{"formula": "MoNbS4", "sg": "Pmma, no. 51", "xc": "r²SCAN", "remark": "doubtful: it includes the strain energy of another functional's geometry", "ΔE relative to the Pmmn configuration [meV atom⁻¹]": 0.630}